First-principles data

compound & case & theory & remark & shift of the electron barrier (positive if the effective work function rises) [eV] \\
\hline
substitutional Al_Hf in the a-HfO2-based stack between TiN(001) electrodes, O excess 5.2 nm⁻² & 3.1 Å from the electrode's outer plane at interface 1, in the amorphous HfO2, at a site bonded to 1 N + 7 O, 8.6×10¹³ per cm² & r2SCAN meta-GGA & one site in one model; the defect moves or rebonds away from this site; includes a wider rearrangement of the stack; only its sign was checked against measurements & 0.08 \\
O vacancy in a stack of amorphous HfO2 and amorphous SiO2 between TiN(001) electrodes with 1.7 more O per nm² & 2.1 Å from the electrode's outer plane at interface 1 (with the amorphous HfO2), at a site bonded to 2 Hf + 1 Ti, 8.6×10¹³ per cm² & r2SCAN meta-GGA & one site in one model; the defect moves or rebonds away from this site; only its sign was checked against measurements & 0.03 \\
substitutional Al_Hf in the a-HfO2-based stack between TaN(001) electrodes, O excess 4.8 nm⁻² & 2.7 Å from the electrode's outer plane at interface 1, at a site bonded to 1 N + 6 O, 8.0×10¹³ per cm² & r2SCAN meta-GGA & one site in one model; includes a wider rearrangement of the stack; only its sign was checked against measurements & 0.11 \\
an N vacancy in a stack of amorphous SiO2 between TaN(001) electrodes with 4.0 more O per nm² & 4.4 Å inside the electrode from interface 1, at a site bonded to 6 Ta, 8.0×10¹³ per cm² & LAK & one site in one model; only its sign was checked against measurements & -0.16 \\
interstitial O in a stack of monoclinic HfO2(001) between TaC(001) electrodes & 2.1 Å from the electrode's outer plane at interface 2, 7.5×10¹³ per cm² & DFT (PBEsol) & one site in one model; only its sign was checked against measurements & 0.17 \\
vacancy on an O site in an W(110)/a-HfO2/W(110) stack enriched by 6.2 O atoms per square nanometre & 3.6 Å from the electrode's outer plane at interface 2, in the amorphous HfO2, at a site bonded to 4 Hf, 8.8×10¹³ per cm² & r2SCAN meta-GGA & one site in one model; only its sign was checked against measurements & 0.04 \\
interstitial N in a stack of orthorhombic Hf0.5Zr0.5O2 between TiN(111) electrodes with 5.6 more O per nm² & 1.5 Å from the electrode's outer plane at interface 1, 6.3×10¹³ per cm² & r2SCAN meta-GGA & one site in one model; the defect moves or rebonds away from this site; the oxide holds a little charge at the Fermi level; only its sign was checked against measurements & 0.09 \\
Cl replacing O in the W(110) / a-SiO2 / W(110) stack with 1.8 O atoms per nm² in excess & 2.2 Å from the electrode's outer plane at interface 1, at a site bonded to 1 Si + 2 W, 8.8×10¹³ per cm² & r2SCAN meta-GGA & one site in one model; the defect moves or rebonds away from this site; only its sign was checked against measurements & 0.15 \\
C on O's site in a stack of amorphous Al2O3 between TiN(001) electrodes with 5.2 more O per nm² & 2.0 Å from the electrode's outer plane at interface 1, at a site bonded to 2 Al + 1 Ti, 8.6×10¹³ per cm² & DFT (PBEsol) & one site in one model; another form of the defect shifts it differently; only its sign was checked against measurements & 0.04 \\
vacancy on an O site in an W(110)/a-Al2O3/W(110) stack enriched by 6.2 O atoms per square nanometre & 1.4 Å from the electrode's outer plane at interface 2, at a site bonded to 1 Al + 3 W, 8.8×10¹³ per cm² & HSE06 hybrid DFT & one site in one model; only its sign was checked against measurements & -0.02 \\
interstitial N in the stack Mo(110)/amorphous SiO2/Mo(110), with 1.8 additional O/nm² & in the electrode's outer plane at interface 1, 8.9×10¹³ per cm² & LAK & one site in one model; includes a wider rearrangement of the stack; only its sign was checked against measurements & -0.13 \\
substitutional C on the O site in the TiN(001)/m-ZrO2(010)/TiN(001) MIM stack, O-rich by 5.5 per nm² & 0.8 Å from the electrode's outer plane at interface 1, at a site bonded to 1 Ti + 2 Zr, 9.2×10¹³ per cm² & HSE06 hybrid DFT & one site in one model; the defect moves or rebonds away from this site; includes another atom's leaving its site; includes a wider rearrangement of the stack; only its sign was checked against measurements & 0.23 \\
O vacancy in a stack of amorphous HfO2 sandwiched between Ti3AlC(001) electrodes & 3.6 Å from the electrode's outer plane at interface 2, in the amorphous HfO2, at a site bonded to 3 Hf, 7.2×10¹³ per cm² & LAK & one site in one model; only its sign was checked against measurements & -0.06 \\
oxygen vacancy in TiN(001)/a-SiO2/TiN(001) stack (+1.7 O/nm²) & 2.0 Å from the electrode's outer plane at interface 1, at a site bonded to 2 Si + 1 Ti, 8.6×10¹³ per cm² & HSE06 hybrid DFT & one site in one model; only its sign was checked against measurements & 0.03 \\
W on Hf's site in a stack of orthorhombic Hf0.5Zr0.5O2 between W(001) electrodes & 1.7 Å from the electrode's outer plane at interface 1, at a site bonded to 6 O, 7.5×10¹³ per cm² & DFT (PBEsol) & one site in one model; the defect moves or rebonds away from this site; includes another atom's leaving its site; another form of the defect shifts it differently; the oxide holds a little charge at the Fermi level; only its sign was checked against measurements & 0.25 \\
an N vacancy in a stack of amorphous Al2O3 between TaN(001) electrodes & 4.4 Å inside the electrode from interface 1, at a site bonded to 6 Ta, 8.0×10¹³ per cm² & DFT (PBEsol) & one site in one model; includes a wider rearrangement of the stack; only its sign was checked against measurements & 0.05 \\